Computed values

compound; symmetry; method; result
Sc₄Cu₃Ga; #166; r²SCAN; bulk modulus B0 94 GPa
La₂Au₃ZnGe₄; #115; r²SCAN; "n(La 5d) per atom summed over filled states 2.2; band center ε_5d − EF of occupied La states -2.83 eV; n(La 4f) per atom summed over filled states 0.2; band center ε_4f − EF of occupied La states -1.86 eV; n(Au 5d) per atom summed over filled states 9.5; band center ε_5d − EF of occupied Au states -5.57 eV"